DFT results

[r²SCAN] MoZn5Al8 (space group I-4m2): volumetric mass density = 4.68 g/cm³
[r²SCAN+rVV10] InSn(BF4)F2 (space group C2, no. 5): volumetric mass density = 3.42 g/cm³
[r²SCAN+rVV10] Ba(O2)5 (space group P4/mmm, no. 123): volumetric mass density = 2.55 g/cm³
[r²SCAN+rVV10] Ba12Ga3O4 (space group Im-3, no. 204): volumetric mass density = 5.03 g/cm³